r2SCAN+rVV10 run on Fm-3m Th(100) deposited on P21/m Bi2In4S9(100) finished: shortest distance across = 2.69 Å, interface dipole = -1.81 eV
r2SCAN+rVV10 run on Fm-3m Al(111) deposited on Cmc21 Al4CO4(110) finished: shortest distance across = 1.79 Å, interface dipole = 0.248 eV
r2SCAN+rVV10 run on Pbam Ti9Se2(010) deposited on Fm-3m Au(110), coincidence cell 2 finished: work of separation = 2.51 J/m², shortest distance across = 2.57 Å, contact potential = -0.981 eV
r2SCAN+rVV10 with HSE06 band edges run on P63/mmc Ti3Al(20-21) on P-4m2 HgCdTe2(100) [zincblende (110)] (remark: this method failed a lab check: a barrier's change between two metals on one substrate) finished: electron barrier = -0.432 eV, hole barrier = 0.865 eV